[rev-vdW-DF2] reaction Ru(Me-amd)2(CO)2* + H* → Ru(Me-amd)(CO)2* + HMe-amd* on Ru(0001), HMe-amd: N,N'-dimethylacetamidine, Me-amd: N,N'-dimethylacetamidinate (remark: the saddle is only one stage's, and another may be higher; DFT didn't follow the whole path): Ru-N bond length in the transition state (breaking bond) = 2.22 Å, N-H bond length in the transition state (forming bond) = 1.54 Å, ν‡ (magnitude of the imaginary frequency, fixed slab) = 965 1/cm, q_ads(TS), net Bader charge = -1.01 e, zero-point energy correction to the forward activation energy = -0.11 eV
[HSE06 on r2SCAN geometries] In2O3 in the amorphous state, In atom (bonded to 6 O; 3.38 Å from the defect) at an O vacancy holding two H (charge +2; as one H on metal and a hydroxyl; the missing O was bonded to 4 In; nearest metals In at 2.0 Å, In at 2.1 Å, In at 2.7 Å, In at 2.8 Å and In at 3.8 Å) (remark: such values missed their lab check, which had only other elements; a learned potential made the glass): ¹¹⁵In quadrupolar coupling constant C_Q = -188 MHz
[HSE06 ΔSCF on r2SCAN geometries] a-InGaZnO (In:Ga:Zn = 5:1:6), O atom (of a hydroxyl; neighbours Zn at 2.05 Å (which has 4 O), In at 2.15 Å (4 O), Zn at 2.24 Å (5 O); H at 0.974 Å; 0.97 Å from the defect) at interstitial H (charge -1; as a hydroxyl; nearest metals Zn at 2.4 Å, Zn at 2.5 Å, In at 2.5 Å, Zn at 2.5 Å and In at 2.9 Å) (remark: a learned potential made the glass; metals trap two of the electrons, and in HSE06 such forms are almost never as stable as charge +1; includes a lasting rearrangement of the glass; without the cell's charged background, about 0.2 eV higher per unit of positive charge): O 1s chemical shift in binding energy, referenced to the average of all O sites in the defect-free film = 2.04 eV
[HISS] one absorbed water molecule (undissociated or split into a hydroxyl pair) in amorphous InGaZnO4 at a reduced mass density of 5.53 g/cm³, at a site beside a void where it rests at charge 0 as two hydroxyls, with O bonded to Ga at 1.97 Å, In at 2.15 Å, and O bonded to Ga at 1.93 Å, In at 2.16 Å, Fermi level at the conduction band minimum, against water vapour (remark: a learned potential made the glass; not checked against measurements, and a related check on crystals missed; without dispersion; one site in one model): formation energy of the defect in the 0 charge state = -0.77 eV
[harmonic transition-state theory on RPBE//rev-vdW-DF2] H-transfer step from adsorbed CH3CH2OH to the Ni(111) surface, CH3CH2OH* → CH2CH2OH* + H*: log₁₀ of the forward rate constant kf (s⁻¹) at 200 °C = 1.8, log₁₀ of the forward rate constant kf (s⁻¹) at 300 °C = 3.5, log₁₀ of the forward rate constant kf (s⁻¹) at 400 °C = 4.8, log₁₀(k_−1/s⁻¹), reverse step, per site with θ = 1 for each reacting adsorbate, T = 300 °C = 7.8, log10 of the reactive sticking coefficient at 300 °C = -13.8
[DD-PBE0 on HSE06 geometries] baddeleyite (zirconia), V_{O}, charge +1, spin 1/2, on the O site with 3 Zr at a mean 2.09 Å, about C1 symmetry, nucleus: Zr with 6 O at 2.04 to 2.26 Å, 3.47 Å from the atom with the most spin: net spin within the atom's Voronoi cell = 0.202 electrons
[optB88-vdW//rev-vdW-DF2] CCHCHCC–ScSi(010) adsorption system (scandium/silicon surface termination, Miller indices in the c < a < b setting) (remark: the same calculation in rev-vdW-DF2 missed its lab check): formation energy (reference species: CH4(g), H2(g)) = 6.62 eV
[PBEsol ΔSCF on r2SCAN+rVV10 geometries] (101) surface of α-cristobalite SiO2 with a single-silanol density of 4.9 nm⁻², N atom (in a molecule with no bond to the surface; bonded to 2 C and Si; accepting an H bond from O) of intact adsorbed SiMe3(NMe2), coverage 0.61 per nm² (remark: not checked against measurements): N 1s binding energy shift vs. N bound to 2 C and Si in gas-phase DMATMS = 0.61 eV
[LC-ωPBE-D3(BJ)/SMD//B3LYP-D4] aqueous cleavage of the Si-O bond of Si(OH)2-O in the ring Si(OH)2O(Si(OH)2O) (a cluster model of strained SiO2) by H3PO4, 3 further explicit waters, etchant at 1 mol/L, an alternative to the lowest path found, associative path (remark: this method missed its lab check; a structure keeps a stray imaginary mode): largest free energy barrier at 25 °C measured from the reactants or any preceding minimum = 19.4 kJ/mol
[RPBE//PBE0-D3(BJ)] gas-phase reaction CH2CHCHCH2 → CH2CHCCH + H2 (remark: not checked against measurements): enthalpy of reaction at 298 K = 169.4 kJ/mol
[r2SCAN] a-InGaZnO (In:Ga:Zn = 1:1:2), Zn atom (neighbours O at 1.89, 1.94, 2.03 and 2.22 Å; nearest metal Ga at 3.22 Å; 2.47 Å from the defect) at interstitial H (charge +1; as a hydroxyl; nearest metals In at 2.5 Å, Zn at 2.5 Å, Zn at 2.5 Å, Ga at 2.9 Å and In at 3.2 Å) (remark: such values missed their lab check; a learned potential made the glass): ⁶⁷Zn quadrupolar coupling constant C_Q = 29.3 MHz, quadrupolar asymmetry = 0.36
[LAK on r2SCAN geometries] a-InGaZnO (In:Ga:Zn = 3:2:1), O atom (bonded to 1 In and 2 Ga; 3.62 Å from the defect) at an O vacancy holding two H (charge 0; as two H on metals; the missing O was bonded to 2 In and 1 Zn; nearest metals In at 2.0 Å, Zn at 2.3 Å, In at 2.4 Å, Ga at 2.8 Å and Ga at 3.4 Å) (remark: such values missed their lab check; a learned potential made the glass): C_Q(¹⁷O) = 5.12 MHz
[RPBE//rev-vdW-DF2] dissociation step SiH2N(CH3)2(a) → N(CH3)2(a) + SiH2(a) on the Si-terminated C49-TiSi2(021) slab (bulk cell with a < c < b) (remark: not checked against measurements): reaction energy with each species adsorbed separately = -0.28 eV
[r2SCAN+rVV10] hydroxylated monoclinic HfO2(001), with 7.6 bridging OH per nm², after replacing 3.8 OH per nm² by Cl, 1.05 nm² cell: broken back-bond count per simulation cell = 0.0
[transition-state theory on rev-vdW-DF2//r2SCAN+rVV10] bare Mo(110), MoCl5 adsorbed on a full inhibitor layer of hexanethiol (bound by HexSH → C6H13* + S* + ½ H2; 2.6 per nm²), 1.54 nm² cell, gas at 10 Pa (remark: not checked against measurements; the adsorbed precursor is ionized, so this holds only at about one per cell; with estimated vibrations): log10 of the equilibrium fractional coverage of the molecular (non-dissociated) precursor state at 400 °C, ignoring its reactions = -2.0
[ωB97M-V/SMD//B3LYP-D4] aqueous cleavage of the Si-O bond of Si(OCH3)2(CH2OC(O)(CH2CH2CH3))-OCH3 by OH⁻, 3 further explicit waters, etchant at 1 mol/L, associative path (remark: this method missed its lab check): ΔG(separated reactants → reactant complex) at 25 °C = 31.5 kJ/mol, G_rel of the Si–O bond-forming, H-transfer transition state TS1 (25 °C, zero at separated reactants) = 58.7 kJ/mol, ΔG of the adduct intermediate with respect to the separate reactants at 25 °C = 7.6 kJ/mol, Gibbs energy of the Si–O cleavage/H-transfer transition state TS2 at 25 °C relative to the reactants at infinite separation = 31.0 kJ/mol, Gibbs free energy change from the separated reactants to the product complex at 25 °C = -19.5 kJ/mol
[scalar-relativistic r2SCAN] pair of neutral Ni and Cu atoms in vacuum, lowest electronic state found, the interaction energy over the bare nuclei's repulsion (remark: not checked against measurements): Coulomb screening function at an internuclear distance of 2 Å = -0.000314
[optB88-vdW//rev-vdW-DF2] NHNH adsorbed on the Pt(111) surface (remark: the same calculation in rev-vdW-DF2 missed its lab check on binding energies): ΔG_ads (harmonic approximation, 200 °C, 10 Pa) = -0.18 eV, ΔG_ads (harmonic approximation, 300 °C, 10 Pa) = 0.08 eV, ΔG_ads (harmonic approximation, 400 °C, 10 Pa) = 0.34 eV
[B3LYP-D4/C-PCM] fourth transition state in the aqueous cleavage of the Si-N bond of Si(NH2)3-N(SiH3)2 (a cluster model of silicon nitride) by water (helped by NH4⁺), 3 further explicit waters, etchant at 1 mol/L, associative path; at this point: 2 H transfers: Si-N bond distance (bond to the leaving group) = 1.826 Å, unsigned wavenumber of the imaginary mode = 1023 1/cm
[PBE0-D3(BJ)//ωB97X-D3(BJ)] cleavage of the VOF2–F bond in gas-phase VOF3 (remark: not checked against measurements): bond dissociation energy at 0 K = 4.82 eV
[ωB97M-V/SMD//B3LYP-D4 with 12 explicit outer waters] aqueous-phase H3SiO4⁻, singlet, protonated at O ×3; ligand, in any protonation state: silicate: average summed intrinsic atomic orbital charge of the outer-sphere waters = -0.26 e
[transition-state theory on r2SCAN+rVV10] amorphous Si3N4 with 4.3 NH2 and 4.3 NH per nm², reaction N-H* + Ru(tmm)(CO)3 → N-Ru(CO)3(tmm·H)* (Ru(tmm)(CO)3 = tricarbonyl(trimethylenemethane)ruthenium) at a full inhibitor layer of HCOOH (bound by HCOOH + NH2* → CHO2* + NH3; 4.3 per nm²), less one molecule per cell,, 1.16 nm² cell, gas at 10 Pa (remark: not checked against measurements; from a constrained structure, not a true saddle; its edge-sharing tetrahedra may be unusually reactive; one patch of a glass that a learned potential made; the slab has a lower form; the true top may be higher; with estimated vibrations): log10(A / s⁻¹) for the reaction from the adsorbed state at 250 °C = 13.2, log10 of the rate constant from the adsorbed state in s⁻¹ at 250 °C = -0.2
[r2SCAN] tungsten at the [1-10] tilt Σ11 (113) symmetric coincidence-site-lattice grain boundary in FCC Ir, substituting on the most compressed Ir site, one solute atom per 0.86 nm² (remark: this method missed its lab check): E_seg vs. substitutional solute in bulk Ir (E_seg < 0: segregation favored) = 0.06 eV
[r2SCAN+rVV10] fluorinated β-Ga2O3(010) with 11.6 F/nm², reaction Ga(py)2* + 3 F* → Ga vacancy + GaF3(py)2(g) (py = pyridine) at a top Ga atom (originally bonded to 3 F and 2 O), 1.37 nm² cell (remark: not checked against measurements; a state may be metastable; crowded by its periodic images; the surface is metastable, as it has a lower form): energy required for desorption of the etch product = 4.43 eV
[r2SCAN+rVV10] non-crystalline sp² BN, reaction B-N + HF → B-F + H-N of one molecule with one B-N bond, at one 1.46 Å bond picked for a low transition state, with the attacked B bonded to 3 N, and the leaving N to 3 B at angles of 95° and 139° to the bond, in the product (remark: the glass is a bond-switching model; other bonds change too): r(B_attacked–N_leaving) = 2.55 Å, distance from the molecule-derived F to the attacked B site = 1.37 Å, r(F_mol···H_transferred) = 2.47 Å, distance of the transferred hydrogen atom from the leaving nitrogen atom = 1.02 Å
[RPBE on rev-vdW-DF2 geometries] one Rh atom on substrate-free monolayer 1H-TaS2 with an isolated O_S point defect in the top S sublayer (remark: the same calculation in r2SCAN+rVV10 missed its lab check): E_ads at the most favorable site, referenced to the isolated atom, positive for binding = 4.43 eV, ETS − E_free atom for penetration through the sheet = -1.06 eV, lowest-energy-site energy with respect to an adatom on the pristine monolayer = -0.93 eV, ΔETS for passing through the sheet (ref. adatom on pristine sheet) = 2.44 eV
[LAK on r2SCAN geometries] a-InGaZnO (In:Ga:Zn = 3:1:2), O atom (bonded to 2 In and 2 Zn at 1.92 to 2.23 Å), defect-free, quenched sample 2 (remark: such values missed their lab check; a learned potential made the glass): C_Q(¹⁷O) = -1.71 MHz
[r2SCAN] N on O's site in amorphous In-Ga oxide (In:Ga = 2:1), charge +1, as N bonded to an O, with O bonded to Ga at 1.92 Å, Ga at 2.14 Å, and N bonded to Ga at 1.93 Å, Ga at 2.02 Å, In at 2.12 Å (remark: a learned potential made the glass): O–N bond length = 1.527 Å, highest harmonic vibrational frequency of the defect atoms (host fixed) = 805 1/cm, Bader partial charge on that oxygen = -0.88 e, Bader partial charge on that nitrogen = -0.92 e
[RPBE] diffusion of the Si self-interstitial along the (111) twin boundary in MnP-type NiSi (remark: not checked against measurements; the defect's lowest form includes an antisite, and might come apart): lowest activation energy for migration along the boundary minus that in the bulk = 0.43 eV, migration barrier in the easiest direction minus the bulk's, plus the segregation energy = -1.31 eV
[RPBE on r2SCAN+rVV10 geometries] one Pd atom on free-standing monolayer 1H-MoSe2 with one Mo vacancy (remark: the same calculation in r2SCAN+rVV10 missed its lab check): E_ads at the most favorable site, referenced to the isolated atom, positive for binding = 4.89 eV, ETS − E_free atom for penetration through the sheet = -4.83 eV, lowest-energy-site energy with respect to an adatom on the pristine monolayer = -3.51 eV, ΔETS for passing through the sheet (ref. adatom on pristine sheet) = -3.44 eV
[ωB97M-V//r2SCAN+rVV10] Ge(110) surface with Cl termination, reaction H2(g) + Cl* → H* + HCl(g) (exchange with a surface group; the two bonds swap partners) at a surface Ge atom, 1.36 nm² cell (remark: not checked against measurements; a higher saddle may lie on the way; includes the strain of a crowded layer): Ea (relative to the adsorbed state) = 2.05 eV, ΔE‡ measured from the infinitely separated reactants = 1.99 eV, reverse activation energy from the adsorbed products = 2.08 eV
[PBEsol (partly with r2SCAN force constants) + T-matrix] β-silicon carbide, Ta_{C}, charge +3, Ta relaxed off the site, like an interstitial beside a vacancy (remark: not checked against measurements; the defect's scattering is probably a little low; a weak resonance can come from the cell's size): resonant frequency of phonon–defect scattering = 3.2 THz